DFT results

Calculations on low-density non-crystalline InGaZnO₄ (mass density 5.53 g/cm³) (defect-free) with r²SCAN ΔSCF (remark: such values missed their lab check; a learned potential made the glass) yield a change in the mean binding-energy difference O 1s less In 3d (relative to crystalline In2O3, highest of 8 quenched samples) of 0.26 eV, a 1-standard-deviation spread of the change in the mean oxygen 1s minus indium 3d binding energy difference over 8 quenched samples of 0.10 eV, a change in the mean binding-energy difference O 1s less Zn 2p (relative to crystalline ZnO, mean over 8 quenched samples) of -0.31 eV, a change in the mean binding-energy difference O 1s less Zn 2p (relative to crystalline ZnO, lowest of 8 quenched samples) of -0.45 eV, a change in the mean binding-energy difference O 1s less Zn 2p (relative to crystalline ZnO, highest of 8 quenched samples) of -0.12 eV and a 1-standard-deviation spread of the change in the mean oxygen 1s minus zinc 2p binding energy difference over 8 quenched samples of 0.11 eV.